DFT results

Crystal & Space group & System & Method & Remark & Result \\
\hline
α-Al2O3 & R-3c & Y on Al's site next to a vacancy of O, charge -1, spin 1/2, about C1 symmetry, nucleus: O with 4 Al at 1.83 to 1.98 Å, 3.15 Å from the atom with the most spin & r2SCAN on HSE06 geometries & - & ¹⁷O C$_Q$ 1.97 MHz; Voronoi spin population of the atom 0.035 electrons \\
HfO$_2$ & Pca2$_1$ & $\mathrm{Mg_{Hf}}$–$\mathrm{Ti_{Hf}}$ pair, charge -1, spin 1/2, about C1 symmetry, nucleus: O with 3 Hf at 2.03 to 2.22 Å, 2.58 Å from the atom with the most spin & r2SCAN on HSE06 geometries & this charge is never the stable one; the electron may be partly the host's own & ¹⁷O C$_Q$ 1.95 MHz; Voronoi spin population of the atom 0.090 electrons \\
monoclinic Ga$_2$O$_3$ & - & $\mathrm{Sn_{Ga}}$–$\mathrm{Zn_{Ga}}$ pair, charge +1, spin 1/2, on the Ga site with 4 O at a mean 1.84 Å and the Ga site with 6 O at a mean 2.00 Å, about Cs symmetry, nucleus: O with 3 Ga at 1.84 to 1.92 Å, 2.78 Å from the atom with the most spin, mean of 2 alike & r2SCAN on HSE06 geometries & - & ¹⁷O C$_Q$ 6.60 MHz; Voronoi spin population of the atom 0.023 electrons \\
ordered Hf$_{0.5}$Zr$_{0.5}$O$_2$ & Pc & $\mathrm{Al_{Hf}}$–$\mathrm{Al_{Zr}}$ pair, polar orthorhombic phase, Hf and Zr in alternate (001) planes, charge -1, spin 1/2, about C1 symmetry, nucleus: O with 2 Zr at 2.00 to 2.10 Å and 1 Hf at 2.03 Å, 2.83 Å from the atom with the most spin & HSE & this charge is never the stable one; the sign means little, as η is near 1 & ¹⁷O C$_Q$ -1.12 MHz; quadrupole asymmetry parameter 0.95 \\